{"formula": "ScNb3", "sg": "P2/m", "xc": "r2SCAN", "average DOS within approximately ±0.2 eV of the Fermi level [states/eV per atom]": 1.256}